We ran r2SCAN + transition-state theory with a kT/h prefactor on a regular O atom near the interface of amorphous HfO2 on amorphous InGaZnO4 (1.8 Å into the amorphous HfO2 from interface 1, total charge +1, reaction: O-H → H on another O, sought towards the channel's middle) (remark: one path at one site in one model; not checked against measurements) and found that its common logarithm of the zero-point-corrected back-reaction rate in s⁻¹ at 125 °C is 8.1 and its common logarithm of the zero-point-corrected back-reaction rate in s⁻¹ at 400 °C is 10.3.

When the gas-phase reaction [Ti(OiPr)4]2 → 2 Ti(OiPr)4 is calculated with PBE0-D3(BJ) (remark: not checked against measurements), the ΔH_diss at 298 K is 80.3 kJ/mol and the ΔS_rxn at 298 K and 1 bar is 256 J/(mol K).

We ran transition-state theory on rev-vdW-DF2//r2SCAN+rVV10 on (ethylcyclopentadienyl)(pyrrolyl)ruthenium adsorbed on a full inhibitor layer of bis(dimethylamino)dimethylsilane (bound by SiMe2(NMe2)2 + H* → SiC4H12N* + C2H7N; 0.7 per nm²) on methylated amorphous SiO₂ with 2.8 Si-CH₃/nm² and 1.4 OH/nm² (model of SiOCH) (1.45 nm² periodic slab, gas held at 10 Pa) (remark: not checked against measurements; one patch of a glass that a learned potential made; the slab may have a lower form; with estimated vibrations) and found that its log10(equilibrium coverage) of the molecularly adsorbed species at 250 °C, as a fraction of sites and with reactions neglected is -8.7.

We ran PBE0-D3(BJ)//ωB97X-D3(BJ) on the gas-phase dissociative ionization e⁻ + Si(GeH3)Cl3 → SiCl3 + GeH3⁺ + 2 e⁻ (remark: not checked against measurements) and found that its thermodynamic threshold (T = 0 K) is 11.09 eV.

We ran HSE on substitutional defect N_Si in an unsupported WSi₂N₄ sheet one monolayer thick (remark: such values missed their lab check) and found that its E(0/1-) - E_VBM is 0.85 eV, its E_CBM - E(0/1-) is 1.79 eV and its (0/-1) charge transition level relative to the vacuum level is -4.63 eV.

We ran HSE on Hf₀.₅Zr₀.₅O₂ in the monoclinic P21/c phase with cation-site fractions of 6.25% La and 6.25% Ga and a compensating O-site vacancy fraction of 3.12% (unstressed, disorder represented by a single Hf₁₄Zr₁₄La₂Ga₂O₆₂ quasirandom cell) (remark: not checked against measurements) and found that its shortest lattice parameter of the pseudocubic cell is 5.158 Å, its intermediate pseudo-cubic cell parameter is 5.196 Å and its longest pseudocubic lattice constant is 5.322 Å.

When an isolated slab with 5 metal-atom layers built from bulk ferroelectric Pca21 Hf₀.₅Zr₀.₅O₂ in the (111) orientation (polar axis: c, ordering: alternate Hf and Zr planes, adsorbate loading per face: 2 H₂O per 45 Å²) is calculated with r2SCAN+rVV10 (remark: not checked against measurements; sensitive to the arrangement of H), the vacuum level (VL) offset of the +P face with respect to the −P face is -1.43 eV and the IP − IP_bare (each from the bulk valence band edge and averaged over both faces) is -0.11 eV.

When the gas-phase electron-impact dissociative ionization Pd(O₂CH) + e⁻ → Pd⁺ + O₂CH + 2e⁻ is calculated with PBE0-D3(BJ)//ωB97X-D3(BJ) (remark: not checked against measurements), the thermodynamic threshold (T = 0 K) is 11.19 eV.

We ran harmonic transition-state theory on r2SCAN+rVV10//rev-vdW-DF2 on the reaction Al(Me-amd)I* → AlI* + Me-amd* on Al/Co-terminated CoAl(110) (Me-amd: N,N'-dimethylacetamidinate) (remark: the same calculation in rev-vdW-DF2 missed its lab check on barriers; a bond is so stretched that an adsorbate may be little more than its pieces; the barrier may be far too high, as the path may not begin at the reactant's lowest pose; the slab's lower magnetic state isn't used) and found that its 200 °C forward rate constant, log10(k/s⁻¹) is -0.8, its 300 °C forward rate constant, log10(k/s⁻¹) is 1.0 and its 400 °C forward rate constant, log10(k/s⁻¹) is 2.3.

We ran LAK on r2SCAN geometries on an O atom (bonded to 1 In and 2 Ga; 2.84 Å from the defect) at an O vacancy holding one H (charge +1; as H on metal; the missing O was bonded to 3 In and 1 Zn; nearest metals In at 1.9 Å, In at 2.2 Å, In at 2.3 Å, Ga at 3.5 Å and Zn at 3.5 Å) in amorphous indium gallium zinc oxide with an atomic ratio of In:Ga:Zn = 2:1:1 (remark: such values missed their lab check; a learned potential made the glass; includes a lasting rearrangement of the glass) and found that its ¹⁷O quadrupole coupling C_Q (eQV_zz/h) is 4.50 MHz.

We ran r²SCAN on an O atom (neighbours Ga at 1.84 Å (which has 4 O), Ga at 2.10 Å (4 O), In at 2.10 Å (5 O); 2.43 Å from the defect) at an O vacancy (charge +1; the missing O was bonded to 2 In and 1 Ga; nearest metals Ga at 2.0 Å, In at 2.3 Å, In at 2.6 Å, Zn at 2.8 Å and In at 3.1 Å) in amorphous InGaZnO₄ cooled from the melt at 270 K/ps (remark: a learned potential made the glass; this form is never the stable one in HSE06) and found that its spin-up minus spin-down s-electron count in the atomic PAW sphere is 0.008 electrons and its p-electron spin moment of the atom within its PAW sphere is 0.034 electrons.

When a C atom (in C6H8Ru; bonded to 2 H and 2 C; one of 2 alike) of reacted (benzene)(1,3-cyclohexadiene)ruthenium (split into C6H8Ru (on Mo and O) and C6H6 (with no bond to the surface)) on Mo(110)-(2×1)-O (θ = 1/2, 3-fold hollow sites) (at a coverage of 0.89/nm²) is calculated with r2SCAN+rVV10 (remark: other products may be lower), the shortest C–H bond is 1.09 Å, the largest bond length d(C–H) is 1.10 Å, the length of the shortest carbon–carbon bond is 1.51 Å, the d_max(C–C) is 1.54 Å and the height along the surface normal, measured from the adsorbate-free slab's topmost heavy atom is 3.6 Å.

We ran r2SCAN+rVV10 on m-ZrO₂ (P21/c) (coherent with the (011) plane of the polar phase at +2% biaxial strain, in its own most stable orientation) and found that its ECN(Zr) is 6.7, its mean interatomic distance from Zr to its bonded neighbors is 2.140 Å, its ECN(O) is 3.4 and its mean interatomic distance from O to its bonded neighbors is 2.136 Å.

We ran HSE06 on r2SCAN geometries on an In atom (bonded to 4 O; to 5 O without the defect; 2.71 Å from the defect) at an O vacancy (charge 0; the missing O was bonded to 3 In and 1 Ga; nearest metals Ga at 1.6 Å, In at 1.8 Å, In at 2.4 Å, In at 2.7 Å and In at 3.4 Å) in amorphous indium gallium zinc oxide with an atomic ratio of In:Ga:Zn = 3:1:1 (remark: such values missed their lab check, which had only other elements; a learned potential made the glass) and found that its ¹¹⁵In quadrupolar coupling constant C_Q is 272 MHz.

When La-substituted wurtzite Al₀.₆₇Sc₀.₃₃N (16.7% cation-site substitution) ((0001)-oriented film at 0% biaxial strain, single Al₂₄Sc₁₆La₈N₄₈ special quasirandom structure) is calculated with r2SCAN+rVV10 (remark: not checked against measurements), the static dielectric constant perpendicular to c at fixed strain is 13.52 and the ε33^S (static) is 16.73.

We ran HSE on a Si dangling bond (backed by two Si and one O) near the interface of SiO2 on Si(001) (model 3) (0.7 Å into the Si from interface 2, total charge +1, reaction: Si-H → bare Si + H in a nearby bond) (remark: one path at one site in one model; this method missed its lab check) and found that its energy of the transition state relative to the neutral passivated site alone and a hole at the valence edge of Si is 2.34 eV and its energy of the final state relative to the neutral passivated site alone and a hole at the valence edge of Si is 1.61 eV.

When a NaCl-type MgO–BeO superlattice with (110) orientation (2 and 2 cation planes in turn, stress-free, space group P1, pseudocubic axes a ≤ b, single domain at 0 K and fixed strain) is calculated with DFT-LDA (remark: not checked against measurements; the rock-salt cell is probably only metastable; r2SCAN+rVV10 misses the rise in permittivity seen in real (Be,Mg)O films), the isotropic average of the static dielectric tensor is 9.02, the out-of-plane static dielectric constant is 7.39, the static εr (E ∥ a) is 8.69, the static dielectric tensor component εbb is 8.75 and the static εr along c is 9.62.

We ran r2SCAN-D4/SMD//B3LYP-D4 on the oxidation of the Ge–Si bond in the SiGe cluster model Ge(SiH₃)(OH)₂-SiH₃ by ClO⁻ in water (with 3 extra water molecules treated explicitly, 1 mol L⁻¹ etchant, oxidation via a multistep mechanism) (remark: this method missed its lab check; ωB97M-V's barriers for Ge and SiGe are far above those from measured etch rates) and found that its activation free energy at 25 °C (largest rise from the reactants or any earlier minimum) is 32.9 kJ/mol and its common logarithm of the transition-state theory (TST) rate per bond per second in 1 molar etchant at 25 °C is 7.0.

When a freestanding (001) film of orthorhombic TiO₂ (brookite, space group Pbca) with a thickness of 6 cation layers (hkl in the 9.2 × 5.4 × 5.1 Å cell setting, 5 HF/50 Å² adsorbed on each face) is calculated with r2SCAN+rVV10 (remark: not checked against measurements), the layer-resolved ECoN averaged over both slab faces, cation layer 1 from the surface is 5.5, the layer-resolved ECoN averaged over both slab faces, cation layer 2 from the surface is 5.7 and the layer-resolved ECoN averaged over both slab faces, cation layer 3 from the surface is 5.8.

We ran transition-state theory on r2SCAN+rVV10 on the reaction [C4H9S]* + Hf(OtBu)4 → OtBu* + [C4H9S]Hf(OtBu)3 (Hf(OtBu)4 = tetrakis(tert-butoxo)hafnium) at a full inhibitor layer of butanethiol (bound by BuSH → C4H9S* + ½ H2; 5.7 per nm²) on bare Ru(0001) (1.57 nm² cell, gas at 10 Pa) (remark: not checked against measurements; a surface atom is drawn up, over an unknown barrier; an inhibitor lifts off the surface, over an unknown barrier; from a constrained structure, not a true saddle; the final products' energy is unknown; with estimated vibrations) and found that its log10(net TOF / s⁻¹) at 150 °C, without competing reactions is -93.6, its log10(net TOF / s⁻¹) at 250 °C, without competing reactions is -76.8 and its log10(net TOF / s⁻¹) at 350 °C, without competing reactions is -65.3.

When one Ti atom on free-standing monolayer 1T-PtSe2 with two Se vacancies, one in each face and as close as they can be (where it lands) is calculated with r2SCAN+rVV10, the Bader effective charge of Ti, positive for electron loss is 1.51 e, the site-projected moment of Ti (Hirshfeld scheme) is 0.00 Bohr magnetons, the net spin moment is 0 Bohr magnetons and the nearest-neighbour Ti–Pt distance is 2.38 Å.

When the reaction PH2C(CH3)3(g) → PHC(CH3)3* + H* (dissociative adsorption) at two bonded surface atoms (bare Si and bare Si) on otherwise H-covered Si(110) (1.25 nm² cell) is calculated with HSE06-D3(BJ)//r2SCAN+rVV10 with a ωB97M-V cluster correction (remark: not checked against measurements), the E_ads before reaction (negative = bound) is -1.59 eV and the E_rxn (product vs. separated reactants) is -2.17 eV.

We ran GGA-PBEsol on polar orthorhombic (Pca21) Hf0.5Zr0.5O2 with Ce on 6.25% of the cation sites ((001) film at +1% biaxial strain, one quasi-random Hf15Zr15Ce2O64 cell, uniform polarization reversal through the tetragonal structure) (remark: not checked against measurements; the tetragonal structure is no minimum here, so the path may pass by others) and found that its energy barrier for polarization reversal is 51.9 meV per formula unit, its ΔE(reversed − initial), same dopant site occupancy is 2.8 meV per formula unit and its Ps along c (ΔP/2) is 48.3 μC/cm².

We ran transition-state theory on ωB97M-V//PBE0-D3(BJ) on the gas-phase reaction BiH3 + NH3 → BiH2(NH2) + H2 (remark: not checked against measurements; the barrier from the reactants' complex may be much higher) and found that its log10 of the rate per molecule in s⁻¹ at a co-reactant partial pressure of 100 Pa and 200 °C is -16.3, its log10 of the rate per molecule in s⁻¹ at a co-reactant partial pressure of 100 Pa and 300 °C is -12.8 and its log10 of the rate per molecule in s⁻¹ at a co-reactant partial pressure of 100 Pa and 400 °C is -10.3.

We ran RPBE on rescaled r2SCAN geometries on an unsupported (001) film with a thickness of 1.07 nm, made of Si₂Ti (space group Fddd, No. 70) (axes chosen so that a < b < c, 5-atomic-layer slab, ordered oxygen overlayer on the upper surface, coverage 5.1 atoms nm⁻², 300 K, current in the [100] direction) (remark: not checked against measurements) and found that its ballistic conductance per unit width G/W is 6.27 G₀/nm, its ballistic conductance per unit area is 0.452 ×10¹⁵ S/m², its ballistic conductance per unit area relative to bulk is 0.683 and its σ/σ_bulk (same constant τ) is 0.390.

We ran RPBE on rescaled rev-vdW-DF2 geometries on a substitutional Ta impurity at a lattice site 4.4 Å beneath the (110) surface of W (remark: the same calculation in rev-vdW-DF2 missed its lab check on pure metals) and found that its Ta_W defect formation energy with chemical potentials from solid Ta and solid W is -0.48 eV.

We ran RPBE on rescaled r2SCAN geometries on an unsupported (110) film with a thickness of 0.99 nm, made of Al₂Cu (space group I4/mcm, No. 140) (9-atomic-layer slab with two Al-terminated surfaces, each cleaved 1.35 Å above the underlying Al layer, top side carrying an ordered F adlayer of 4.9 × 10¹⁴ atoms/cm²) (remark: not checked against measurements) and found that its E_ads per F atom (vs. ½ F₂, negative = exothermic, ZPE excluded) is -4.35 eV.

When gaseous W(OH)3 (name: trihydroxotungsten) is calculated with CCSD(T)//ωB97X-D3(BJ) (remark: not checked against measurements; a ground state's spin is unsure), the IE_v is 7.67 eV, the adiabatic ionization energy is 6.30 eV, the EA_vert is 0.79 eV and the adiabatic electron affinity Eea is 0.98 eV.

We ran ωB97M-V//ωB97X-D3(BJ) on the gas-phase electron-impact dissociative ionization Cu(PF₃) + e⁻ → Cu⁺ + PF₃ + 2e⁻ (remark: not checked against measurements) and found that its thermodynamic threshold (T = 0 K) is 7.95 eV.

When the CH₃N(C)CH₂/Co(0001) adsorption system is calculated with rev-vdW-DF2, the adsorbate net charge from Bader charge analysis is -0.58 e, the work function shift on adsorption at 1 adsorbate per 0.85 nm² is -0.98 eV and the highest harmonic wavenumber of the adsorbate is 3039 cm-1.

When the reaction CoCp(CO)2(g) + Si2H6(g) → CoSi2(s) + 5/2 C2H2(g) + 2 CO(g) + 3 H2(g) is calculated with RPBE//rev-vdW-DF2 (remark: this method missed its lab check, putting depositions too far uphill), the ΔE_elec of reaction is 4.95 eV, the reaction free energy at 200 °C with each gas at 1 bar is 1.01 eV, the reaction free energy at 300 °C with each gas at 1 bar is 0.27 eV and the reaction free energy at 400 °C with each gas at 1 bar is -0.46 eV.

We ran r2SCAN on r2SCAN+rVV10 geometries on intact adsorbed benzotriazole on bare NiSi (010) substrate (Pnma axes, b < a, c) (at a coverage of 0.89/nm²) (remark: the thin slab distorts; the surface is metastable, as it has a lower form) and found that its work function with the adsorbate present is 4.07 eV.